{"formula": "EuSiSb₂", "sg": "P3m1", "xc": "DFT (PBEsol)", "average Fermi velocity [10⁵ m/s]": 2.709, "maximum site-projected spin moment [μB]": 6.728}
{"formula": "TiV", "sg": "Pmmn", "case": "constrained to the TiTa lattice", "xc": "DFT (PBE)", "remark": "doubtful", "average Fermi velocity [10⁵ m/s]": 2.099}
{"formula": "W (tungsten)", "xc": "rSCAN", "average Fermi velocity [10⁵ m/s]": 8.371}
{"formula": "FeCoPtNi", "sg": "Pmmm", "xc": "DFT (PBEsol)", "remark": "doubtful", "average Fermi velocity [10⁵ m/s]": 3.659}
{"formula": "AuAlOSe", "sg": "Pmm2", "xc": "r2SCAN+D4", "average Fermi velocity [10⁵ m/s]": 6.005}
{"formula": "Ac", "sg": "Fm-3m", "xc": "WC", "remark": "doubtful", "average Fermi velocity [10⁵ m/s]": 3.538}
{"formula": "Ti₂MoPt", "sg": "Fm3̄m", "xc": "rev-vdW-DF2", "average Fermi velocity [10⁵ m/s]": 3.386}
{"formula": "NiPt", "sg": "P-6m2", "xc": "DFT (r2SCAN)", "remark": "doubtful", "average Fermi velocity [10⁵ m/s]": 3.006}
{"formula": "delta-tantalum nitride", "xc": "MS2", "remark": "doubtful", "average Fermi velocity [10⁵ m/s]": 9.784}
{"formula": "Ir₃Pb", "sg": "Pm3̄m", "xc": "AM05", "remark": "doubtful", "average Fermi velocity [10⁵ m/s]": 2.450}
{"formula": "Hg (mercury)", "sg": "P6/mmm", "case": "+1.6% [0001] uniaxial strain, lateral dimensions fixed", "xc": "WC", "average Fermi velocity [10⁵ m/s]": 9.941}
{"formula": "AuAg", "sg": "P6̄m2", "xc": "DFT (r2SCAN)", "remark": "doubtful", "average Fermi velocity [10⁵ m/s]": 13.42}
{"formula": "Sb", "sg": "Pm-3m", "xc": "PBEsol+D3(BJ)", "average Fermi velocity [10⁵ m/s]": 16.48}
{"formula": "1T-platinum ditelluride", "xc": "DFT (LDA)", "remark": "doubtful", "average Fermi velocity [10⁵ m/s]": 5.565}
{"formula": "CoAgCu", "sg": "Imm2", "case": "at 3 GPa", "xc": "DFT (LDA)", "average Fermi velocity [10⁵ m/s]": 2.251, "spin polarization near the Fermi level [%]": -77.37, "maximum site-projected spin moment [μB]": 1.620}
{"formula": "AuAg₂", "sg": "Fm3̄m", "xc": "DFT (PBEsol)", "average Fermi velocity [10⁵ m/s]": 10.84, "C11 [GPa]": 91.04, "C12 [GPa]": 98.94, "C44 [GPa]": 0.14}
{"formula": "Pt2Mo-type VNi₂", "sg": "Immm", "case": "ε_biax = -1% in the (100) plane", "xc": "DFT (LDA)", "average Fermi velocity [10⁵ m/s]": 3.568, "ΔE vs. the undeformed cell [meV/atom]": 3.233, "average in-plane stress (σxx + σyy)/2 (tensile > 0) [GPa]": -4.606}
{"formula": "AlRhCo2", "sg": "P2/m", "case": "on the lattice of IrRhCo2", "xc": "DFT (PBEsol)", "remark": "doubtful", "average Fermi velocity [10⁵ m/s]": 2.013}
{"formula": "TiNbN2", "sg": "P4/mmm", "xc": "DFT (PBEsol)", "remark": "doubtful", "average Fermi velocity [10⁵ m/s]": 7.686}
{"formula": "L10 CuAu", "sg": "P4/mmm", "xc": "DFT (PBEsol)", "remark": "doubtful", "average Fermi velocity [10⁵ m/s]": 9.045}
{"formula": "Ag2Hg", "sg": "P-6m2", "xc": "DFT (PBE)", "remark": "doubtful", "average Fermi velocity [10⁵ m/s]": 12.12}
{"formula": "rock-salt ZrO", "sg": "Fm-3m", "xc": "DFT (LDA)", "remark": "doubtful", "average Fermi velocity [10⁵ m/s]": 6.998}
{"formula": "Mn2FeCo", "sg": "P4/mmm", "xc": "DFT (PBEsol)", "average Fermi velocity [10⁵ m/s]": 2.180, "spin polarization near the Fermi level [%]": 77.03, "maximum site-projected spin moment [μB]": 2.199}
{"formula": "As", "sg": "Pm-3m", "xc": "PW91", "average Fermi velocity [10⁵ m/s]": 16.32}